DFT results

formula; case; method; remark; core-level W 4f7/2 binding energy (from the Fermi level, calibrated to one measured line) [eV]; core-level W 4f7/2 binding-energy shift (relative to the substrate's own line) [eV]
bare W(110); "surface W atom (bonded to 10 W, and to N and Si of the adsorbate; 0.1 Å above the adsorbate-free surface's top heavy atom) beside reacted SiH3(NiPr2) (split into C6H16NSi (on W) and H (on W)), coverage 0.88 per nm²"; PBEsol ΔSCF on r2SCAN+rVV10 geometries; "its lab check passed, but had no case like this; other products may be lower"; 31.30; -0.09